DFT results

## NH2 adlayer on Al-terminated Ni2Al3(10-11), 1.21 nm² cell
RPBE//rev-vdW-DF2 results
remark: not checked against measurements; the surface itself rearranges; at best metastable in rev-vdW-DF2
mean formation energy per adsorbate (14.9 per nm², against NH3(g) and H2(g)): 0.26 eV

## W(110) clean surface, reaction Pt(MeCp)Me3 → Pt(MeCp)Me2* + Me* (dissociative adsorption), 1.13 nm² cell
RPBE//r2SCAN+rVV10 results
remark: not checked against measurements
reaction energy (from the separated reactants to the product): -2.42 eV

## cubic Y2O3 in Ia-3, Ge on Y's site next to N on O's site, charge +1, spin 1/2, on the Y site with 6 O at a mean 2.28 Å, about C1 symmetry, nucleus: O with 4 Y at 2.22 to 2.36 Å, 3.16 Å from the atom with the most spin
r2SCAN on HSE06 geometries results
remark: in a test radical the isotropic part was over 25% off the all-electron value
isotropic ¹⁷O hyperfine coupling a: -6.72 MHz
axial ¹⁷O hyperfine coupling b (A∥ = a + 2b): -3.75 MHz

## pyridine adsorbed on AlN(0001), with three F for every four top Al atoms, coverage 1.00 per nm², intact
r2SCAN+rVV10 results
remark: the slab has an unscreened polarization field; a bond of the surface opens
net Bader charge on the adsorbate: 0.06 e
vacuum level shift on adsorption: -0.37 eV

## hydroxyl-covered m-ZrO2(-111) with terminal OH at 2.3/nm², bridging OH at 2.3/nm² and H2O at 2.3/nm², adsorbed product of the step O-H* + GaMe3 → O-GaMe2* + CH4, coverage 0.75 per nm²
r2SCAN on r2SCAN+rVV10 geometries results
remark: the product may have lower forms
shift of the vacuum level by the adsorbate (relative to the adsorbate-free surface): 0.13 eV

## silylation channel of the gas-phase SiH2I2 + SiH2Cl2 reaction leading to SiH2ISiHCl2 + HI
ωB97M-V//ωB97X-D3(BJ) results
Eckart tunneling factor at the highest transition state (100 °C): 1.6
Eckart tunneling factor at the highest transition state (200 °C): 1.3
Eckart tunneling factor at the highest transition state (300 °C): 1.2
Eckart tunneling factor at the highest transition state (400 °C): 1.1

## a 2-atom Re cluster on a free monolayer of MoS2, with one top S in 16 missing, lowest form found, unreacted with the surface
rev-vdW-DF2 results
remark: the same calculation in r2SCAN+rVV10 missed its lab check; rests on an intact structure that is metastable against reacting with the surface; the flat form isn't level
energy per atom relative to the bulk metal: 3.26 eV
binding energy per atom against free atoms (positive if bound): 4.82 eV

## baddeleyite-type hafnia, carbon–silicon complex (C_O–Si_Hf), on the O site with 4 Hf neighbours at a mean 2.20 Å, net spin 0 μB at charge 0 and 1 μB at charge -1
HSE06 + one-dimensional multiphonon theory results
remark: it has rearranged away from the named sites; one charge is never the lowest (negative U); a lower electronic state was found; one vibration describes it poorly; from an extrapolated curve; near or past the s-wave limit, so it only shows fast capture; such values missed their lab check badly, and real capture can be far faster
direct multiphonon capture cross-section at 300 K (electron capture at charge 0): 1.2e-14 cm²
direct multiphonon capture cross-section at 150 K (electron capture at charge 0): 1.4e-14 cm²
direct multiphonon capture cross-section at 450 K (electron capture at charge 0): 1.1e-14 cm²
direct multiphonon capture coefficient at 300 K (electron capture at charge 0): 1.1e-07 cm³/s
activation energy of the capture cross-section near 300 K (electron capture at charge 0): 0.00 eV

## pristine Ru(0001), ordered monolayer of the thiol C18H38S (R-SH → RS* + ½ H2, R = octadecyl)
BEEF-vdW on rev-vdW-DF2 geometries results
remark: this kind of calculation missed its lab check
packing density with the lowest energy per molecule (out of 3.97, 4.54 and 5.29): 5.29 molecules/nm²

## GaSb (F-43m) with Si on 1.56% of the Ga sites (2.7×10²⁰ cm⁻³), periodic array of neutral dopants, at the undoped r2SCAN+rVV10 lattice, no spin-orbit coupling
r2SCAN meta-GGA results
remark: not checked against measurements; the sampled k-points may miss some valleys
Fermi level above the conduction band edge: 0.467 eV

## hydroxylated (0001) surface of α-Al2O3 with a bridging OH density of 15.3 nm⁻², Nb atom (bonded to 5 O, and to O of the surface) of intact adsorbed Nb(OEt)5, coverage 0.73 per nm²
PBEsol ΔSCF on r2SCAN+rVV10 geometries results
remark: not checked against measurements; less sure, as electrons probably drifted into a level that the hole pulls down; less sure for a transition metal in a compound
core-level Nb 3d5/2 binding-energy shift (relative to Nb bonded to 5 O in gaseous Nb(OEt)5): -0.70 eV

## amorphous In-Ga-Zn oxide (In:Ga:Zn = 2:3:1), O atom (neighbours Ga at 1.81 Å (which has 4 O), In at 2.14 Å (5 O), In at 2.17 Å (4 O); 3.38 Å from the defect) at an O vacancy (charge 0; the missing O was bonded to 3 In; nearest metals In at 1.8 Å, In at 2.0 Å, In at 2.5 Å, Zn at 3.4 Å and Ga at 3.5 Å)
r2SCAN meta-GGA results
remark: such values missed their lab check; a learned potential made the glass
quadrupole coupling C_Q of ¹⁷O: 4.21 MHz
field-gradient asymmetry η: 0.47

## carbon vacancy near the interface of SiO2 with the two polar faces of 4H-SiC in model 3, 3.2 Å into the 4H-SiC from interface 2, the C face, (000-1), of 4H-SiC against SiO2, at a site bonded to 4 Si
r2SCAN meta-GGA results
remark: one site in one model; a metastable level in HSE06; includes a wider rearrangement of the stack; the carrier is trapped on other atoms nearby; involves a charge that breaks a bond of the interface's own; the same calculation in HSE06 missed its lab check
transition level above valence band of 4H-SiC (0/-1): 2.29 eV

## B4C in Cm, interstitial Pd
DD-RSH-CAM results
distance from the Pd atom to its nearest neighbour, B (charge +2): 1.96 Å
distance from the Pd atom to its nearest neighbour, B (charge +1): 1.96 Å
distance from the Pd atom to its nearest neighbour, B (charge 0): 1.99 Å
distance from the Pd atom to its nearest neighbour, B (charge -2): 1.96 Å

## amorphous In-Zn mixed oxide with a molar In-to-Zn ratio of 1:3, O atom (bonded to 2 In and 2 Zn; 2.83 Å from the defect) at an O vacancy (charge 0; the missing O was bonded to 2 In and 2 Zn; nearest metals In at 1.5 Å, In at 2.0 Å, Zn at 2.5 Å, Zn at 2.9 Å and Zn at 3.0 Å)
r2SCAN meta-GGA results
remark: such values missed their lab check; a learned potential made the glass; includes a lasting rearrangement of the glass
quadrupole coupling C_Q of ¹⁷O: -3.25 MHz
field-gradient asymmetry η: 0.69

## copper (Cu) in No. 225, (100) cleavage through a layer of substitutional Ca on Cu sites, 3.92 Ca per nm² or 1 per 4 primitive cells of the plane, neutral cell, cut between atomic planes 1.79 Å apart
r2SCAN+rVV10 on r2SCAN geometries results
remark: the same calculation in r2SCAN missed its lab check
change in the relaxed work of separation per Ca atom (its segregation energy from the crystal to the new surface, negative if it embrittles): -2.81 eV
relative change in the relaxed work of separation (from the pure crystal's): -43.3 %

## α-cristobalite SiO2(101) surface with 4.9 single silanol groups per nm², band of the Si-O stretch of O bonded to Al and Si (mixed with the Al-O stretch of O bonded to Al and Si; one mode per cell) at the reacting site after the step Al-O-H* + HfCl4 → Al-O-HfCl3* + HCl (earlier: AlMe3 monomer binds at O-H and loses Me as CH4, then H2O replaces the grafted group's Me with OH, releasing CH4 (twice)), 1.6 nm² cell
r2SCAN+rVV10 results
remark: such values missed their lab check in r2SCAN+rVV10; the product may have lower forms
harmonic wavenumber: 1131 cm-1
harmonic wavenumber with D in place of H: 1132 cm-1

## gas-phase dissociative ionization e⁻ + CoCp(SMe2) → CoCp⁺ + Me2S + 2 e⁻
B2GP-PLYP-D3(BJ)//ωB97X-D3(BJ) results
remark: not checked against measurements
thermochemical threshold energy at 0 K: 8.59 eV

## amorphous In-Ga-Zn oxide (In:Ga:Zn = 1:4:1), O atom (bonded to 3 Ga; 3.43 Å from the defect) at an O vacancy holding one H (charge +1; as H on metal; the missing O was bonded to 2 Ga and 1 Zn; nearest metals Ga at 1.7 Å, Ga at 2.2 Å, Zn at 2.7 Å, Ga at 2.9 Å and Ga at 3.5 Å)
LAK on r2SCAN geometries results
remark: such values missed their lab check; a learned potential made the glass
quadrupole coupling C_Q of ¹⁷O: 4.78 MHz

## gas-phase reaction ZrCp(OH)3 → ZrCp(OH)2 + OH
a collision-limit estimate on r2SCAN-D4//PBE0-D3(BJ) results
remark: not checked against measurements
log10 of an upper bound on the high-pressure rate constant in s⁻¹ (200 °C): -35.5
log10 of an upper bound on the high-pressure rate constant in s⁻¹ (300 °C): -26.3
log10 of an upper bound on the high-pressure rate constant in s⁻¹ (400 °C): -19.8

## amorphous In-Ga-Zn oxide (In:Ga:Zn = 5:1:3), O atom (bonded to 3 In and 1 Zn; 2.94 Å from the defect) at an O vacancy (charge +2; the missing O was bonded to 3 In and 1 Zn; nearest metals Zn at 2.2 Å, In at 2.4 Å, In at 2.5 Å, In at 2.6 Å and In at 3.0 Å)
HSE06 on r2SCAN geometries results
remark: such values missed their lab check; a learned potential made the glass; the sign means little, as η is near 1
quadrupole coupling C_Q of ¹⁷O: 1.92 MHz

## gas-phase abstraction Ru(MeCp)2 + OH → Ru(cyclo[C(CH2)CHCHCHCH])(MeCp) + H2O
PW6B95-D3(BJ)//ωB97X-D3(BJ) results
remark: the same calculation in ωB97M-V missed its lab check on activation energies
activation enthalpy at 298 K (from separated reactants, doublet path): -21.9 kJ/mol

## O interstitial near the amorphous HfO2/amorphous Al2O3 interface, 1.7 Å into the amorphous Al2O3 from interface 1, bonded to 2 Al + 1 Hf at charge +2, bonded to 3 Al at charge -2
HISS results
remark: one site in one model; includes a wider rearrangement of the stack; its depth differs with its charge; the same calculation in HSE06 missed its lab check
transition level above valence band of amorphous HfO2 (0/-2): 2.64 eV

## amorphous In-Zn oxide (In:Zn = 5:1), H atom (of a hydroxyl; nearest O at 0.970 and 2.03 Å; its O has In at 2.26 Å (which has 6 O), In at 2.38 Å (6 O), In at 2.46 Å (6 O)) at interstitial H (charge -1; as a hydroxyl; nearest metals In at 2.5 Å, In at 2.5 Å, In at 2.6 Å, In at 2.9 Å and In at 2.9 Å)
HSE06 on r2SCAN geometries results
remark: such values missed their lab check, which had only other elements; a learned potential made the glass; the structure isn't a minimum in HSE06; it may ionize in a larger cell; metals trap two of the electrons, and in HSE06 such forms are almost never as stable as charge +1; includes a lasting rearrangement of the glass
quadrupole coupling C_Q of ²H: 0.279 MHz
field-gradient asymmetry η: 0.03